We ran MVS on In₃Ga₃As₂Sb₄ (C222) and found that its density of electronic states g(E) within roughly 0.4 eV on either side of the Fermi level is 0.338 states/eV per atom.

We ran HSE06 on Ca-site Hf (Hf(Ca)) in Ca₂RhPt₃Si₄ (C222) (substituted fraction x = 1/6) and found that its density of electronic states g(E) within roughly 0.4 eV on either side of the Fermi level is 0.286 states/eV per atom.

We ran r2SCAN on C-site P (P(C)) in Ti₃TaC₂ (P6₃/mmc) (substituted fraction x = 1/16) and found that its density of electronic states g(E) within roughly 0.4 eV on either side of the Fermi level is 0.592 states/eV per atom.

When Zr₃V₃C (Fd3̄m) is calculated with GAM, the density of electronic states g(E) within roughly 0.4 eV on either side of the Fermi level is 1.441 states/eV per atom.

We ran MS-B86bl on Mg₉LaRh₃ (P1̄) and found that its density of electronic states g(E) within roughly 0.4 eV on either side of the Fermi level is 0.638 states/eV per atom.

We ran HSE06 on CaIr₂Ge₂ (I4/mmm) and found that its density of electronic states g(E) within roughly 0.4 eV on either side of the Fermi level is 0.233 states/eV per atom.

We ran r2SCAN+SOC on the neutral Ag vacancy (V(Ag)) in Ca₂AgAl₇ (P4mm) (supercell size: 40 atoms) and found that its density of electronic states g(E) within roughly 0.4 eV on either side of the Fermi level is 0.253 states/eV per atom.

We ran HSE06 on TiTaCo₃Cu (R3m) and found that its density of electronic states g(E) within roughly 0.4 eV on either side of the Fermi level is 0.652 states/eV per atom.